When Co3Pt4Ni (I4/mmm) is calculated with HSE06 (remark: doubtful: the run may have ended in a false, metastable or unconverged electronic or spin state), the near-Fermi-level density of states (DOS, window half-width ≈ 0.2 eV) is 0.383 states/eV per atom, the spin polarization near the Fermi level is -46.40 % and the largest local magnetic moment (spin contribution) is 2.441 μB.